Q: What does PET-OMat-S (machine-learned potential) give for a (100) slab of Au₆Ag₂Zn₃ in C2/m, monoclinic (4.6 Å thick layer)?
A: The surface energy σ is 0.85 J m⁻².

Task: estimate the r²SCAN result for a (112̄0) slab of TiSiC₂ in P3m1, trigonal (8.1 Å thick layer).
Answer: surface energy σ 2.03 J m⁻²

Task: estimate the HSEsol result for a (112̄0) slab of ScPdGa in P6̄m2, hexagonal (6.5 Å thick layer) (remark: doubtful: it includes the strain energy of another functional's geometry).
Answer: surface energy σ 1.81 J m⁻²

Q: What does HSE give for a (010) slab of SnGe₄C in Cm, monoclinic (5.7 Å thick layer) (remark: doubtful: it includes the strain energy of another functional's geometry)?
A: The surface energy σ is 0.95 J m⁻².

Task: estimate the PET-MAD-S 1.6 (machine-learned potential) result for a (112̄0) slab of Zr₂InN in R3̄m, rhombohedral (8.1 Å thick layer).
Answer: surface energy σ 1.86 J m⁻²

Task: estimate the GGA-PBEsol result for a (001) slab of Ca₈Y in I4/mmm, tetragonal (8.2 Å thick layer).
Answer: surface energy σ 0.54 J m⁻²

Q: What does r²SCAN give for the (11-20) surface of Zr2ZnN in R-3m (9.8 Å film)?
A: The surface energy σ is 1.90 J m⁻².

Q: What does SevenNet-0 (machine-learned potential) give for a (110) slab of magnesium metasilicate post-perovskite in Cmcm, orthorhombic (7.7 Å thick layer)?
A: The surface energy σ is 1.42 J m⁻².

Q: What does GGA-PBEsol give for a (010) slab of Zr₂Co₂Al in Immm, orthorhombic (15.6 Å thick layer)?
A: The surface energy σ is 2.28 J m⁻².

Q: What does r²SCAN give for a (001) slab of Ta₄SiSe₈ in F4̄3m, cubic (15.5 Å thick layer)?
A: The surface energy σ is 0.22 J m⁻².

Task: estimate the mBEEF result for the (0001) surface of MgGa2 in P63/mmc (3.4 Å film) (remark: doubtful: it includes the strain energy of another functional's geometry).
Answer: surface energy σ 1.53 J m⁻²

Q: What does PET-MAD-S 1.6 (machine-learned potential) give for a (001) slab of Sn₃AsTe₂ in C2/m, monoclinic (19.7 Å thick layer)?
A: The surface energy σ is 0.25 J m⁻².

Task: estimate the vdW-DF result for a (010) slab of LaInPo₂ in Amm2, orthorhombic (8.9 Å thick layer).
Answer: surface energy σ 0.50 J m⁻²

Task: estimate the r²SCAN result for the (11-20) surface of In5AsSb4 in R-3m (4.2 Å film) (remark: doubtful: it includes the strain energy of another functional's geometry).
Answer: surface energy σ 0.29 J m⁻²

Q: What does PET-MAD-S 1.6+D3(BJ) (machine-learned potential) give for a (100) slab of Ga₂Al₅N₇ in C2/m, monoclinic (9.1 Å thick layer) (remark: doubtful: the cells may differ in a second way, such as a distortion that only some of them made, so their differences needn't come from the stated change)?
A: The surface energy σ is 2.07 J m⁻².

Task: estimate the r2SCAN+D3(BJ)-ATM result for a (110) slab of TiV₂ in I4/mmm, tetragonal (10.7 Å thick layer).
Answer: surface energy σ 2.66 J m⁻²

Task: estimate the GGA-PBEsol result for a (010) slab of ThTlTe₂Br in P2₁/m, monoclinic (4.4 Å thick layer).
Answer: surface energy σ 0.28 J m⁻²

Q: What does HISS give for a (100) slab of Nb₈Ni in I4/mmm, tetragonal (19.1 Å thick layer) (remark: doubtful: it includes the strain energy of another functional's geometry)?
A: The surface energy σ is 2.78 J m⁻².

Task: estimate the GGA-PBEsol result for a (110) slab of Rh₂AgZn₃ in P4/mmm, tetragonal (8.6 Å thick layer).
Answer: surface energy σ 1.64 J m⁻²

Task: estimate the HSE result for a (112̄0) slab of Ba₂IrNiZn₆ in R3̄m, rhombohedral (6.6 Å thick layer) (remark: doubtful: it includes the strain energy of another functional's geometry).
Answer: surface energy σ 0.96 J m⁻²

Task: estimate the WC result for a (112̄0) slab of CuPt-ordered InP₀.₅As₀.₅ (4.2 Å thick layer) (remark: doubtful: it includes the strain energy of another functional's geometry).
Answer: surface energy σ 0.52 J m⁻²

Q: What does HSE give for the (110) surface of Zr5Zn4Ga in P4/mmm (4.4 Å film) (remark: doubtful: it includes the strain energy of another functional's geometry)?
A: The surface energy σ is 1.65 J m⁻².

Q: What does HSE give for a (110) slab of Zn₃S₂Se in Cmc2₁, orthorhombic (11.3 Å thick layer)?
A: The surface energy σ is 0.38 J m⁻².

Q: What does rigid-ion Morse (force field) give for the (110) surface of MgZnSi2O6 in C2/c (12.9 Å film)?
A: The surface energy σ is 1.24 J m⁻².

Q: What does DFT-LDA give for the (100) surface of GaAl4As2Sb3 in I-4m2 (8.4 Å film) (remark: doubtful: it includes the strain energy of another functional's geometry)?
A: The surface energy σ is 0.72 J m⁻².

Q: What does PET-OMAD-S (machine-learned potential) give for a (100) slab of Y₂Pt₂Bi in P4/mbm, tetragonal (15.8 Å thick layer)?
A: The surface energy σ is 1.21 J m⁻².

Task: estimate the PET-OMAD-S (machine-learned potential) result for a (110) slab of Y₄ZnAl₃ in P4/mmm, tetragonal (5.0 Å thick layer).
Answer: surface energy σ 1.07 J m⁻²

Task: estimate the r2SCAN+rVV10 result for a (101̄0) slab of ordered PbS₀.₅Se₀.₂₅Te₀.₂₅ in R3̄m, rhombohedral (6.2 Å thick layer).
Answer: surface energy σ 0.53 J m⁻²

Q: What does HSE give for the (101) surface of Hf4IrAs in P4/mcc (6.3 Å film) (remark: doubtful: it includes the strain energy of another functional's geometry)?
A: The surface energy σ is 1.85 J m⁻².

Task: estimate the r²SCAN result for the (101) surface of NiCu4Al5 in P4/mmm (8.7 Å film).
Answer: surface energy σ 1.60 J m⁻²

Task: estimate the r2SCAN+rVV10 result for the (001) surface of Y5GeTe4 in I4/m (12.0 Å film).
Answer: surface energy σ 0.63 J m⁻²

Q: What does HSE give for the (100) surface of Na3Tl2Br5 in C2/m (12.6 Å film)?
A: The surface energy σ is 0.17 J m⁻².